Crystal  Case  Method  Remark  Mean initial-state O 1s binding-energy shift (relative to the same atoms without the defect) [eV]
a-InGaZnO₄ obtained at a quenching rate of 3 K ps⁻¹  15 O atoms (those within 4 Å of the defect) at an O vacancy holding one H (charge -1; as H on metal; the missing O was bonded to 1 Ga and 3 Zn; nearest metals Zn at 2.0 Å, Ga at 2.0 Å, In at 2.1 Å, Zn at 2.8 Å and Ga at 2.9 Å)  DFT (r2SCAN)  not checked against measurements; a learned potential made the glass; metals trap two of the electrons, and in HSE06 such forms are almost never as stable as charge +1; without the cell's charged background, about 0.2 eV higher per unit of positive charge  -0.15